Simulation summary

Crystal; Symmetry; Method; Long-wavelength refractive index; Electronic dielectric constant; RI at 589 nm; Long-wavelength Δn; Optical birefringence at 589 nm; ν_d
Eu₃Ba₃NaSi₆O₂₀; Ama2; r²SCAN shifted to the HSE06 gap; 1.65; 2.71; 1.67; 0.006; 0.006; 44